Simulation summary

- CoSi2, slab model of the (111) surface, about 9 Å thick, with V for the outermost Si: PBE density of electronic states g(E) within roughly 0.2 eV on either side of the Fermi level 0.494 states/eV per atom
- TaN, slab model of the (11-20) surface, about 7 Å thick, with W for the outermost Ta: PBE density of electronic states g(E) within roughly 0.2 eV on either side of the Fermi level 0.523 states/eV per atom
- TiPdGe (space group No. 189): r2SCAN density of electronic states g(E) within roughly 0.2 eV on either side of the Fermi level 0.431 states/eV per atom
- TiNbInC (space group No. 187): PBE density of electronic states g(E) within roughly 0.2 eV on either side of the Fermi level 0.374 states/eV per atom
- B2 AlRu (space group Pm-3m), (110) surface, 4.2 Å film: RPBE density of electronic states g(E) within roughly 0.2 eV on either side of the Fermi level 1.525 states/eV per atom
- Ti3CN2 (space group P-3m1), (10-10) surface, 5.2 Å film: r2SCAN density of electronic states g(E) within roughly 0.2 eV on either side of the Fermi level 0.452 states/eV per atom
- TiGeSi (space group No. 15), (0 1 0) face, 8.3 Å film: LDA density of electronic states g(E) within roughly 0.2 eV on either side of the Fermi level 0.550 states/eV per atom
- WIrO4 (space group P21/c), (001) surface, 10.4 Å film: LDA (remark: doubtful) density of electronic states g(E) within roughly 0.2 eV on either side of the Fermi level 0.291 states/eV per atom
- FeNiB2 (space group Pmn21), (100) surface, 7.7 Å film: LDA (remark: doubtful) density of electronic states g(E) within roughly 0.2 eV on either side of the Fermi level 0.513 states/eV per atom
- oP10-FeB4: r2SCAN density of electronic states g(E) within roughly 0.2 eV on either side of the Fermi level 0.304 states/eV per atom
- LaNiGa2 (space group Cmmm): r2SCAN density of electronic states g(E) within roughly 0.2 eV on either side of the Fermi level 0.648 states/eV per atom
- delta′-Ti2N (space group I41/amd): LDA density of electronic states g(E) within roughly 0.2 eV on either side of the Fermi level 0.398 states/eV per atom
- VTaC2 (space group No. 123), (1 1 0) face, 6.5 Å film: LDA density of electronic states g(E) within roughly 0.2 eV on either side of the Fermi level 0.652 states/eV per atom
- VB2, slab model of the (11-20) surface, about 8 Å thick: r2SCAN density of electronic states g(E) within roughly 0.2 eV on either side of the Fermi level 0.325 states/eV per atom
- TaNb3AsP3 (space group Cm), (010) surface, 6.7 Å film: PBEsol density of electronic states g(E) within roughly 0.2 eV on either side of the Fermi level 0.623 states/eV per atom
- Cr2PAs (space group Pmn21): PW91 density of electronic states g(E) within roughly 0.2 eV on either side of the Fermi level 0.922 states/eV per atom
- rutile OsO2: PBEsol density of electronic states g(E) within roughly 0.2 eV on either side of the Fermi level 0.483 states/eV per atom
- NbTiN2 (space group No. 156), (11-20) face, 9.6 Å film: r2SCAN density of electronic states g(E) within roughly 0.2 eV on either side of the Fermi level 0.455 states/eV per atom
- ordered W0.5Mo0.5Si2 (space group No. 12), (1 0 0) face, 12.1 Å film: PBEsol density of electronic states g(E) within roughly 0.2 eV on either side of the Fermi level 0.447 states/eV per atom
- La2MnGa6, slab model of the (111) surface, about 10 Å thick (on the ordered crystal's own axes): PBEsol density of electronic states g(E) within roughly 0.2 eV on either side of the Fermi level 0.602 states/eV per atom, spin polarisation near the Fermi level 9.34 %, largest on-site spin moment 2.488 μ_B
- trigonal BaSi2 (space group P-3m1), (11-20) surface, 8.1 Å film: PBEsol density of electronic states g(E) within roughly 0.2 eV on either side of the Fermi level 0.386 states/eV per atom
- WGe2 (space group No. 139), (1 0 0) face, 5.0 Å film: r2SCAN (remark: doubtful) density of electronic states g(E) within roughly 0.2 eV on either side of the Fermi level 0.488 states/eV per atom
- ZrTaC2 (space group R-3m), (10-10) surface, 4.6 Å film: PBEsol density of electronic states g(E) within roughly 0.2 eV on either side of the Fermi level 0.633 states/eV per atom
- MoRu3 (space group No. 194), (0001) face, 8.6 Å film: r2SCAN density of electronic states g(E) within roughly 0.2 eV on either side of the Fermi level 0.969 states/eV per atom
- Cu (space group Fm-3m), (001) surface, 14.3 Å film: revPBE density of electronic states g(E) within roughly 0.2 eV on either side of the Fermi level 0.282 states/eV per atom
- NaAlGe (space group No. 129), (1 0 0) face, 6.2 Å film: PBE density of electronic states g(E) within roughly 0.2 eV on either side of the Fermi level 0.297 states/eV per atom
- Al2Cu (space group Pmmm), (110) surface, 8.7 Å film: MS2 density of electronic states g(E) within roughly 0.2 eV on either side of the Fermi level 0.411 states/eV per atom
- face-centered cubic Ag, (1 1 0) face, 13.2 Å film: PBE density of electronic states g(E) within roughly 0.2 eV on either side of the Fermi level 0.281 states/eV per atom
- NbMo2 (space group No. 69), (1 0 0) face, 7.9 Å film: PBEsol density of electronic states g(E) within roughly 0.2 eV on either side of the Fermi level 1.035 states/eV per atom
- C14 ZrAl2 (space group No. 194), (10-10) face, 13.7 Å film: PBEsol density of electronic states g(E) within roughly 0.2 eV on either side of the Fermi level 0.502 states/eV per atom
- Al (space group No. 225), (0 0 1) face, 4.0 Å film: PBEsol density of electronic states g(E) within roughly 0.2 eV on either side of the Fermi level 0.506 states/eV per atom
- NiZnSe2 (space group No. 166), (11-20) face, 7.2 Å film: LDA density of electronic states g(E) within roughly 0.2 eV on either side of the Fermi level 0.726 states/eV per atom